DFT results

Calculations on monoclinic lutetium niobate (LuNbO4) in P2/c, No. 13 with PBEsol yield a formation energy of -3.24 eV per atom.